Within DFT (r2SCAN), an O atom (bonded to 2 In and 2 Zn; 3.23 Å from the defect) at an O vacancy holding two H (charge 0; as two H on metals; the missing O was bonded to 3 Zn; nearest metals Zn at 1.6 Å, Zn at 2.1 Å, Zn at 2.3 Å, Zn at 3.1 Å and In at 3.7 Å) in amorphous InGaZnO4 (cooled at 270 K/ps) (remark: not checked against measurements; a learned potential made the glass; with the core hole its sign may differ) is found to have an initial-state O 1s core-level shift (CLS) from the mean O binding energy in the defect-free film of 0.20 eV and an initial-state O 1s core-level binding energy shift relative to the same atom in the defect-free structure of 0.02 eV.